DFT results

1. ordered Ge₁.₅Si₃.₅C (space group Cm, no. 8): DFT (PBEsol) volume 16.8 Å³ per atom
2. CdZn₄S₄Te (space group Cm, no. 8), Al on the Zn site (site 2 of 4), 1 of 12 replaced: DFT (PBE) lattice constant a 7.014 Å, lattice constant b 4.046 Å, lattice constant c 16.66 Å, mean distance from the doped site to its 4 nearest neighbours 2.424 Å, change in volume per atom 1.192 %
3. lonsdaleite (C) (space group P63/mmc), (0001) surface, 10.4 Å film, hydrogen-capped: DFT-LDA electron affinity 0.97 eV
4. delafossite copper scandium oxide(101̄0) (space group R3̄m, no. 166), 5.5 Å thick film: DFT (PBEsol) mean distance to the nearest neighbour 1.820 Å, distance between the film's outermost nuclei 6.304 Å, shortest distance between two atoms 1.778 Å
5. ordered PbS₀.₈Se₀.₂ (space group Immm, no. 71), P on the S site (site 2 of 2), 25% P-doped: r2SCAN meta-GGA calculated widest gap near the Fermi level 0.249 eV, calculated gap between filled and empty levels 0.000 eV
6. Ta2NbN3 (space group P-62m), (10-10) surface, 4.5 Å film: DFT (PBEsol) work function 4.63 eV
7. Ga₂Al₂GeO₈ (space group C2/m, no. 12), neutral Ga vacancy, supercell size: 26 atoms, reference: pure elements: r2SCAN meta-GGA formation energy 9.77 eV
8. lutetium niobate (space group P2₁, no. 4): MACE-MPA-0 (machine-learned potential) bulk modulus 179 GPa
9. ordered Ge₀.₆₂₅Si₀.₃₇₅ (space group P3m1, no. 156), neutral Si vacancy (site 1 of 3), 32-atom cell, Ge-rich growth conditions: r2SCAN meta-GGA (remark: doubtful: it includes the strain energy of another functional's geometry) formation energy 2.78 eV
10. NbW3S2Se6 (space group P1): PBE+D3(BJ) lattice constant a 3.284 Å, lattice constant b 5.685 Å, lattice constant c 12.95 Å
11. Mg₂ZrO₄ (space group Imma, no. 74), La on the Zr site, 1 of 4 replaced: r2SCAN meta-GGA (remark: doubtful: it includes the strain energy of another functional's geometry) substitution energy 4.44 eV
12. InTaS₂Se₂ (space group Pm, no. 6): PBE+D3(BJ) volume 23.4 Å³ per atom
13. rocksalt silver(I) chloride(001) (space group Fm3̄m, no. 225), 14.0 Å thick film: DFT-LDA electron affinity 5.06 eV; vs experiment: AgCl (Fm-3m): electron affinity 3 eV
14. FeNiI4, Te substituting for I (next to 3 Ni) in a sheet, 6.25% Te: DFT (PBEsol) height between the outermost atoms 3.941 Å, mean distance from the doped site to its 3 nearest neighbours 2.541 Å, change in area per atom -3.337 %
15. ordered Cs₀.₅Na₁.₅O(100) (space group C2/m, no. 12), 13.4 Å thick film: DFT-LDA (remark: doubtful: it includes the strain energy of another functional's geometry) surface energy 0.35 J/m²
16. PtPd₂NiSi₄ (space group Pm, no. 6), neutral antisite Pd on the Pt sublattice (site 1 of 2), supercell size: 32 atoms, reference: pure elements: vdW-DF2 (remark: doubtful: it includes the strain energy of another functional's geometry) formation energy 0.33 eV